{"formula": "monoclinic ZrO2", "sg": "P21/c", "case": "Nb on Zr's site next to Y on Zr's site, charge +1, spin 1/2, about C1 symmetry, nucleus: Nb with 7 O at 1.89 to 2.28 Å, part of the defect, 3.69 Å from the atom with the most spin", "xc": "PBEsol on HSE06 geometries", "remark": "transition-metal guests' couplings missed their lab check", "isotropic part of the ⁹³Nb hyperfine tensor [MHz]": -3.29, "anisotropic hyperfine constant b of ⁹³Nb (A∥ = a + 2b) [MHz]": 0.23}